r2SCAN meta-GGA run on P63mc phase of InN incorporating 2.0×10²¹ Te atoms per cm³ in place of 6.25% of its N atoms, periodic dopants in the neutral charge state, lattice vectors of the r2SCAN-relaxed undoped host (remark: not checked against measurements) finished: average linear lattice expansion if the cell were free to relax = 1.979 %, lattice strain Δc/c₀ at zero stress = 2.472 %, lattice strain perpendicular to the c axis upon cell relaxation = 1.733 %, linear lattice dilation per unit dopant density = 9.87 Å^3
r2SCAN meta-GGA run on anatase TiO2 (I41/amd) doped with Ta on 6.25% of the Ti sites (1.8×10²¹ cm⁻³), periodic dopants in the neutral charge state, lattice vectors of the r2SCAN-relaxed undoped host (remark: not checked against measurements) finished: average linear lattice expansion if the cell were free to relax = 0.305 %, lattice strain Δc/c₀ at zero stress = -0.098 %, lattice strain perpendicular to the c axis upon cell relaxation = 0.507 %, linear lattice dilation per unit dopant density = 1.67 Å^3, calculated bandgap shift caused solely by the dopants' lattice strain = -0.036 eV
r2SCAN meta-GGA run on α-Ga2O3:In (R-3c) with In_Ga on 3.12% of Ga sites, 1.3×10²¹ cm⁻³, periodic dopants in the neutral charge state, lattice vectors of the r2SCAN-relaxed undoped host (remark: not checked against measurements) finished: average linear lattice expansion if the cell were free to relax = 0.313 %, lattice strain Δc/c₀ at zero stress = 0.249 %, lattice strain perpendicular to the c axis upon cell relaxation = 0.345 %, linear lattice dilation per unit dopant density = 2.42 Å^3, calculated bandgap shift caused solely by the dopants' lattice strain = -0.106 eV
r2SCAN meta-GGA run on InAlP2 (P-4m2) with 6.25% of the P sites occupied by C (1.4×10²¹ cm⁻³), long-range-ordered alloy, regularly spaced neutral dopants, constrained to the pristine r2SCAN cell (remark: not checked against measurements) finished: average linear lattice expansion if the cell were free to relax = -0.952 %, lattice strain Δc/c₀ at zero stress = -0.644 %, lattice strain perpendicular to the c axis upon cell relaxation = -1.106 %, linear lattice dilation per unit dopant density = -7.00 Å^3, calculated bandgap shift caused solely by the dopants' lattice strain = -0.066 eV
r2SCAN meta-GGA run on R3m InGaZnO4 with Y substituted for 6.25% of the Zn atoms (7.7×10²⁰ cm⁻³), undoped r2SCAN cell shape and volume, crystal with Ga layers distinct from Zn layers, periodically placed neutral dopants (remark: not checked against measurements) finished: average linear lattice expansion if the cell were free to relax = 0.360 %, lattice strain Δc/c₀ at zero stress = 0.608 %, lattice strain perpendicular to the c axis upon cell relaxation = 0.236 %, linear lattice dilation per unit dopant density = 4.70 Å^3, calculated bandgap shift caused solely by the dopants' lattice strain = -0.048 eV
r2SCAN meta-GGA run on InAs (F-43m) with Hg on 1.56% of the In sites (2.8×10²⁰ cm⁻³), periodic array of neutral dopants, at the undoped r2SCAN+rVV10 lattice (remark: not checked against measurements) finished: average linear lattice expansion if the cell were free to relax = -0.009 %, linear lattice dilation per unit dopant density = -0.33 Å^3, calculated bandgap shift caused solely by the dopants' lattice strain = 0.001 eV